Computed values

When AuLi in No. 166 is calculated with PET-OMat-S (machine-learned potential), the E − E(CsCl-type) is 129.9 meV atom⁻¹. We ran r2SCAN on GaBi in R-3m (remark: doubtful: it includes the strain energy of another functional's geometry) and found that its E − E(CsCl-type) is 46.76 meV atom⁻¹. We ran MACE-MPA-0 (machine-learned potential) on TiZn in No. 187 and found that its E − E(CsCl-type) is 186.9 meV atom⁻¹. We ran PET-OMat-S (machine-learned potential) on L10 FeNi and found that its E − E(CsCl-type) is -143.9 meV atom⁻¹. When L10 CoPt is calculated with r2SCAN (remark: doubtful: it includes the strain energy of another functional's geometry), the E − E(CsCl-type) is -125.7 meV atom⁻¹. We ran WC on AgZn in P-6m2 (remark: doubtful: it includes the strain energy of another functional's geometry) and found that its E − E(CsCl-type) is 10.99 meV atom⁻¹. When BrNa in No. 194 (started as P-62m) is calculated with PBE, the E − E(CsCl-type) is -93.03 meV atom⁻¹, the VRH shear modulus G is 8.75 GPa, the Young's modulus (Voigt–Reuss–Hill average) is 22.74 GPa, the Poisson's ratio (Voigt–Reuss–Hill average) is 0.300, the v$_L$ (polycrystal) is 3.167 km/s and the S-wave velocity of the polycrystalline material is 1.694 km/s. Experimentally, BrNa (Fm-3m) has a shear modulus of 11.4 GPa and a Young's modulus of 29 GPa. Experimentally, BrNa (cubic, Fm-3m) has a Poisson's ratio of 0.26 (polycrystal, 293 K). Experimentally, BrNa (rock salt, Fm-3m) has a longitudinal speed of sound of 3.33 km/s (300 K, Hill average of single-crystal elastic constants, ultrasonic pulse) and a transverse speed of sound of 1.912 km/s (300 K, Hill average of single-crystal elastic constants, ultrasonic pulse).